First-principles data

InGaZnO4 [P2/m], P on O's site, Ga and Zn ordered in rows, charge +2, spin 1/2, on the O site with 2 Ga and 2 Zn at a mean 2.03 Å, about C1 symmetry, nucleus: O with 1 Ga at 1.96 Å and 3 In at 2.18 to 2.33 Å, 2.77 Å from the atom with the most spin by DD-PBE0 on HSE06 geometries (remark: this charge is never the stable one) => a_iso(¹⁷O) -9.65 MHz, uniaxial hyperfine constant b of the oxygen-17 nucleus (A∥ = a + 2b) -6.25 MHz, ¹⁷O quadrupole coupling constant -1.66 MHz, Voronoi atomic spin population ρ 0.036 electrons
trigonal ditantalum nitride [#162], interstitial nickel diffusion by r²SCAN => Bader atomic charge of nickel in the transition-state configuration -1.02 e, magnetic moment of Ni at the transition state 0.0 Bohr magnetons, saddle-point relaxation volume 12.6 Å^3, nearest nickel-tantalum distance at the transition state 2.10 angstrom, nearest nickel-nitrogen distance at the transition state 2.71 angstrom
amorphous Si₃N₄ with surface densities of 4.3 NH₂ and 4.3 NH per nm², reaction N-H* + Hf(OtBu)4 → N-Hf(OtBu)3* + tBuOH (Hf(OtBu)4 = tetrakis(tert-butoxo)hafnium) at a full inhibitor layer of butanal (bound by butanal → C4H8O*; 0.9 per nm²), cell footprint 1.16 nm², gas pressure set to 10 Pa by transition-state theory on optB88-vdW//r²SCAN+rVV10 (remark: not checked against measurements; an unconfirmed saddle; crowded by its periodic images; its edge-sharing tetrahedra may be unusually reactive; one patch of a glass that a learned potential made; the slab has a lower form; with estimated vibrations) => E_a(from adsorbed state, 250 °C) in the Arrhenius rate law 0.66 eV, log10(k/s⁻¹) from the adsorbed state at 250 °C 3.6
one excess H2O in molecular or dissociated (2 OH) form in a-InGaZnO (In/Ga/Zn = 10/1/1), Fermi level at the conduction band minimum, against water vapour by HSE06 (relaxed in HSE06) (remark: a learned potential made the glass; not checked against measurements, and a related check on crystals missed; without dispersion) => standard deviation over sites beside voids of the formation energy (charge 0, as two hydroxyls) 0.20 eV, standard deviation over sites beside voids of the formation energy (charge 0, as a whole molecule) 0.40 eV
Ce-alloyed polar Pca2₁ Hf₀.₅Zr₀.₅O₂ with Ce on 9.38% of cation sites, stress-free, one SQS (Zr₁₅Hf₁₄Ce₃O₆₄), homogeneous switching, polar layers become spacers and spacers become polar by HSE06 on r²SCAN+rVV10 geometries (remark: not checked against measurements; may be too low, as this method's own top may lie elsewhere; another path to the same state is lower) => polarization switching barrier 37.6 meV per formula unit
aqueous-phase [As(C₆H₄O₂)(OH)], trigonal pyramidal, singlet, ligand bound by 2 phenolic O; ligand, in any protonation state: catecholate by B3LYP-D4/C-PCM with no outer waters => O–H bond length for the most positively charged H 0.973 angstrom, zero-point energy correction 264.4 kJ/mol, CN(As) 3
reaction Ru(CH3C(O)CHC(CH2)O)(acac)(CO)2* → Ru(acac)(CO)2* + CH3C(O)CHC(CH2)O* on Ru(10-11), acac: acetylacetonate by r²SCAN+rVV10//rev-vdW-DF2 (remark: the same calculation in rev-vdW-DF2 missed its lab check; close to its periodic image, so may depend on the cell's size) => activation energy from the adsorbed reactant 0.49 eV
amorphous In-Zn-O with In:Zn = 5:1, In atom (neighbours O at 2.11, 2.19, 2.19, 2.25, 2.30 and 2.44 Å; nearest metal In at 3.38 Å; 4.67 Å from the defect) at an O vacancy (charge +1; the missing O was bonded to 3 In; nearest metals In at 2.0 Å, In at 2.0 Å, In at 2.3 Å, Zn at 3.4 Å and Zn at 3.5 Å) by r²SCAN (remark: a learned potential made the glass; it may ionize in a larger cell; this form is never the stable one in HSE06) => N_s↑ − N_s↓ in the atom's PAW sphere 0.004 electrons, on-site p spin magnetisation within the PAW radius 0.001 electrons, d component of the site-projected spin magnetisation (PAW sphere) 0.000 electrons
gaseous GaH2(NHtBu) by PBE0-D3(BJ) => d(Ga-H), centre to ligand 1.548 angstrom, d(Ga-N), centre to ligand 1.809 angstrom, q_IAO of the central Ga 0.56 e, Q_Bader of the central Ga 1.30 e
splitting of the free SbCl⁺ molecular ion into a singly charged antimony cation and a neutral chlorine atom by ωB97M-V//ωB97X-D3(BJ) (remark: not checked against measurements; an atom's spin-orbit lowering may be too small) => 0 K dissociation energy 3.39 eV
orthorhombic titanium disilicide [#70], free-standing [001] nanowire (d = 1 nm), a shortest and c longest, Ti₁₆Si₃₂ per period, 48 atoms in total by r²SCAN (remark: partly reconstructed from the ideal cut; magnetic here, unlike the bulk, perhaps spuriously; functionals differ widely on its moments) => Fermi-level DOS per atom 0.393 states/(eV atom)
isolated neutral Au–Bi diatomic system, lowest state found, referenced to the free atoms by scalar-relativistic ωB97M-V (remark: not checked against measurements; lacks spin-orbit coupling, which matters here) => V(r = 2 Å) 2.732 eV, V(r = 2.2 Å) -0.551 eV, V(r = 2.4 Å) -1.738 eV
gallium arsenide [#216], ordered alloy with Be substituting for 1 of 8 Ga atoms, F4̄3m Ga₇BeAs₈ cell, zero net charge, (111)[112̄] shear deformation with all other strains free to relax by r²SCAN => energy increase ΔE relative to the unsheared crystal at 21% shear strain 85.7 meV atom⁻¹, energy increase ΔE relative to the unsheared crystal at 24.5% shear strain 112.9 meV atom⁻¹, energy increase ΔE relative to the unsheared crystal at 28% shear strain 142.3 meV atom⁻¹, energy increase ΔE relative to the unsheared crystal at 31.5% shear strain 173.5 meV atom⁻¹, energy increase ΔE relative to the unsheared crystal at 35% shear strain 206.0 meV atom⁻¹, energy increase ΔE relative to the unsheared crystal at 38.5% shear strain 239.2 meV atom⁻¹
Lu-substituted wurtzite AlN (16.7% cation-site substitution), ε = +1% (biaxial), (0001) film, Al₄₀Lu₈N₄₈ SQS supercell, collective wurtzite-to-wurtzite inversion via the layered-hexagonal geometry by HSE06 on r²SCAN+rVV10 geometries => calculated band gap (at the transition state) 3.34 eV
an isolated pair of neutral Na and Ba atoms, lowest electronic state found by scalar-relativistic r²SCAN => energy of the second-lowest electron configuration found relative to the lowest at r = 3.5 Å 0.28 eV
amorphous In-Ga-Zn oxide (In:Ga:Zn = 4:2:3), In atom (bonded to 4 O and 1 H; to 5 O without the defect; 2.32 Å from the defect) at interstitial H (charge -1; as H on metal; nearest metals In at 2.0 Å, In at 2.0 Å, In at 2.3 Å, Zn at 3.0 Å and Zn at 3.0 Å) by HSE06 on r²SCAN geometries (remark: such values missed their lab check, which had only other elements; a learned potential made the glass; usually not the lowest form at this charge; includes a lasting rearrangement of the glass) => quadrupole coupling constant C_Q of ¹¹⁵In 233 MHz